Computed values

| crystal | space group | case | functional | remark | result |
|---|---|---|---|---|---|
| beta-Ga2O3 | C2/m, #12 | Ga-site Mg, on the Ga site with 6 O neighbours at a mean 2.00 Å, net spin 2 μB at charge +1 and 1 μB at charge 0, in a metastable form at charge 0 | DD-r2SCAN + one-dimensional multiphonon theory with HSE06 coupling | the carrier changes its orbital on the way; the host also self-traps holes; from an extrapolated curve; near or past the s-wave limit, so it only shows fast capture; such values missed their lab check badly, and real capture can be far faster | hole capture cross section by direct multiphonon emission at 300 K for the defect in charge state 0 1.3e-14 cm² |
| beta-N4Si3 | - | interstitial Pt, net spin 0 μB at charge 0 and 1 μB at charge -1 | r2SCAN + one-dimensional multiphonon theory with HSE06 coupling | one charge is never the lowest (negative U); such values missed their lab check badly, and real capture can be far faster | electron capture cross-section σn at 300 K via direct multiphonon emission, defect charge q = 0 before capture 4.6e-16 cm² |
| diamond cubic Si | Fd-3m, #227 | Au on a lattice site next to Al on a lattice site, net spin 1 μB at charge +1 and 2 μB at charge 0 | HISS + one-dimensional multiphonon theory with HSE06 coupling | the spin is unsure; the carrier changes its orbital on the way; from an extrapolated curve; such values missed their lab check badly, and real capture can be far faster | hole capture cross section by direct multiphonon emission at 300 K for the defect in charge state 0 3.1e-14 cm² |
| m-HfO2 | - | interstitial C, net spin 0 μB at charge +2 and 1 μB at charge +1 | DD-r2SCAN + one-dimensional multiphonon theory with HSE06 coupling | from an extrapolated curve; other routes probably dominate; depends on where the coupling is taken; such values missed their lab check badly, and real capture can be far faster | electron capture cross-section σn at 300 K via direct multiphonon emission, defect charge q = +2 before capture 4e-18 cm² |
| 4H-CSi | - | interstitial Ta, net spin 1 μB at charge 0 and 0 μB at charge -1 | HISS + one-dimensional multiphonon theory with HSE06 coupling | such values missed their lab check badly, and real capture can be far faster | electron capture cross-section σn at 300 K via direct multiphonon emission, defect charge q = 0 before capture 2.2e-15 cm² |
| wurtzite GaN | P63mc | Si on Ga's site next to a vacancy of N, net spin 1 μB at charge +1 and 0 μB at charge 0 | r2SCAN + one-dimensional multiphonon theory with HSE06 coupling | a lower electronic state was found; the pair isn't bound at some charges; other routes probably dominate; such values missed their lab check badly, and real capture can be far faster | electron capture cross-section σn at 300 K via direct multiphonon emission, defect charge q = +1 before capture 2.7e-19 cm² |
| monoclinic GaInO4Zn | P2/m, #10 | Ga-site Tc, with its cations ordered, net spin 2 μB at charge +2 and 3 μB at charge +1 | HISS + one-dimensional multiphonon theory with HSE06 coupling | a lower electronic state was found; from an extrapolated curve; other routes probably dominate; such values missed their lab check badly, and real capture can be far faster | electron capture cross-section σn at 300 K via direct multiphonon emission, defect charge q = +2 before capture 3.9e-16 cm² |